Calculated properties

- Rb2Al2B2O7 (space group P312, no. 149), temperature: 300: Boltzmann equation in PET-MAD, on a structure that the potential relaxed and DFT didn't relative coherence contribution to the lattice thermal conductivity at 300 K (BTE, machine-learned potential) 58 %, fraction of the scattering of heat-carrying phonons arising from four-phonon (4ph) processes at 300 K in a Boltzmann transport calculation with a machine learning interatomic potential (MLIP) 15 %, phonon mean free path at 50% cumulative lattice thermal conductivity at 300 K (BTE, machine-learning potential) 1.4 nm
- Ti3Pd5 (space group P4/mmm, no. 123): r2SCAN, from the optical spectrum Drude plasma frequency 3.76 eV
- AcBiO2Se (space group I4mm, no. 107): r²SCAN volume 21 Å^3/atom
- CsZnAs (space group Imma, no. 74), gap: HSE06, wavelength: 589, thickness: 500: r2SCAN with independent particles and HSE06's gap, at long wavelengths index of refraction n(λ → ∞) at the independent-particle level 2.53, static birefringence Δn (IPA) 0.683
- LuInF6 (space group Fm-3m, no. 225): r2SCAN, of the electrons alone, at long wavelengths index of refraction 1.405, birefringence 0.000
- PtZnGe (space group P42/mmc, no. 131): GGA-PBEsol volume 17 Å^3/atom
- Rb2HfI6 (space group P4/mnc, no. 128): DD-r2SCANH with spin-orbit coupling calculated band-gap energy 3.6 eV
- Sc2Mo3Sn4 (space group Immm, no. 71): r²SCAN calculated band-gap energy 0.0 eV